the (010) indium(I) bromide surface (Cmcm, orthorhombic) (12.1 Å film) was studied in r²SCAN (remark: doubtful: it includes the strain energy of another functional's geometry), where its surface energy equals 0.09 J/m2.
Within GGA-PBE, δ-MoN (P63mc) is found to have a density of states within about 0.4 eV of the Fermi level of 0.395 states/eV per atom.
Within GGA-PBEsol, the magnesium cadmium mercury sulfide Mg$_2$Cd$_2$HgS$_5$ (R3m, rhombohedral) is found to have an elastic constant C13 of 42.41 GPa, an elastic constant C33 of 93.10 GPa and an elastic constant C44 of 15.03 GPa.
Within PET-OMat-S (machine-learned potential), V$_{\mathrm{Zn}}^{0}$ (site 3 of 3) in ordered Mg$_{0.25}$Zn$_{0.75}$O (R3m, rhombohedral) (32-atom cell, from the pure elements) is found to have a formation energy of 5.40 eV.
Within GGA-PBE, a neutral Cd vacancy in MgCd2STe2 (I-4m2) (30-atom cell, from the pure elements) is found to have a formation energy of 2.70 eV.
A (11-20)-oriented surface of Pd-Ni compound PdNi$_2$ (P-3m1, trigonal) (5.2 Å film) was studied in GGA-PBEsol, where its mean distance to the nearest neighbour equals 2.399 Å, its distance between the film's outermost nuclei equals 4.121 Å and its shortest distance between two atoms equals 2.331 Å.
Within GGA-PBE, the (110) B2 TiOs surface (Pm-3m, cubic) (8.7 Å film) (remark: doubtful: it includes the strain energy of another functional's geometry) is found to have a surface energy of 2.87 J/m2.
Ni$_{\mathrm{i}}^{0}$ in iridium platinum nickel silicide IrPtNi$_2$Si$_4$ (Pm, monoclinic) (32-atom cell) was studied in GGA-PBE, where its density of states within about 0.4 eV of the Fermi level equals 0.263 states/eV per atom.
the (001) sodalite-type magnesium oxide surface (6.6 Å film) was studied in GGA-PBE, where its ionization energy equals 4.23 eV. Measurements on MgO (Fm-3m) find an ionisation energy of 6.7 eV (MIES).
Within GGA-PBEsol, the (110) B2 cesium hydride surface (10.9 Å film) is found to have an electron affinity of 0.72 eV.
the titanium molybdenum nitride TiMoN$_2$ (P-6m2, hexagonal) was studied in SevenNet-l3i5 (machine-learned potential), where its volume equals 10.2 Å³/atom.
Within PET-OMat-S (machine-learned potential), a neutral Zr vacancy in Hf2ZrS5Te (P3m1) (36-atom cell, from the pure elements) (remark: doubtful: it includes the strain energy of another functional's geometry) is found to have a formation energy of 7.99 eV.